Calculated properties

We ran PET-OMAD-S (machine-learned potential) on tetragonal Bi2O2Se (#139) (biaxially strained by +2.4% in the (110) plane) and found that its E_strain is 9.359 meV per atom and its average of the two in-plane principal stresses (tension taken as positive) is 3.292 GPa.

We ran PET-MAD-S 1.6+D3(BJ) (machine-learned potential) on a sheet of BiCl3 (+0.8% uniaxial strain in its plane, at right angles to a shortest lattice vector) and found that its E_strain is 0.055 meV per atom and its 2D uniaxial stress σ (positive in tension) is 0.055 N/m.

We ran GGA-PBEsol on alpha-quartz SiO2 (biaxially strained by -2% in the (0001) plane) and found that its E_strain is 2.913 meV per atom and its average of the two in-plane principal stresses (tension taken as positive) is -1.726 GPa.

When monoclinic BaZrAl4Ge4 (#10) (-1.5% equibiaxial strain in (001), other strain components zero) is calculated with GGA-PBE (remark: doubtful), the E_strain is 5.012 meV per atom.

When chalcopyrite AgGaSe2 (uniaxial [100] strain of -0.8%) is calculated with GGA-PBEsol, the E_strain is 0.195 meV per atom and the tension-positive uniaxial stress is -0.266 GPa.

We ran PET-MAD-S 1.6 (machine-learned potential) on rhombohedral ordered Al0.8Ga0.2N (#160) (+1.6% equibiaxial strain in (0001), other strain components zero) and found that its E_strain is 8.168 meV per atom and its average of the two in-plane principal stresses (tension taken as positive) is 7.552 GPa.

We ran GFN1-xTB (tight binding) on monoclinic GeSi5 (#12) (uniaxial [010] strain of -4.5%) and found that its E_strain is 18.61 meV per atom and its tension-positive uniaxial stress is -5.998 GPa.

When orthorhombic Nb2Ti6Si7Ge (#47) (+2.25% shear, axes [100] and [010]) is calculated with PET-MAD-S 1.6 (machine-learned potential), the E_strain is 1.268 meV per atom and the shear stress is 1.190 GPa.

When Sr2NCl (R-3m) (-2% biaxial strain in the (0001) plane) is calculated with GGA-PBEsol, the E_strain is 6.853 meV per atom and the average of the two in-plane principal stresses (tension taken as positive) is -2.433 GPa.

When cubic Ba2ZrTiO6 (#225) (uniaxial [001] strain of +1%) is calculated with PET-MAD-S 1.6 (machine-learned potential), the E_strain is 1.113 meV per atom and the tension-positive uniaxial stress is 2.540 GPa.

We ran PET-OMAD-S (machine-learned potential) on monoclinic Si2CGe (#8) (uniaxial [100] strain of +2.4%) and found that its E_strain is 4.602 meV per atom and its tension-positive uniaxial stress is 4.095 GPa.

We ran PET-OMat-S (machine-learned potential) on trigonal Cs2AgCrCl6 (#164) (ε = +2% along [11-20], all other strain components zero) and found that its E_strain is 0.745 meV per atom and its tension-positive uniaxial stress is 0.359 GPa.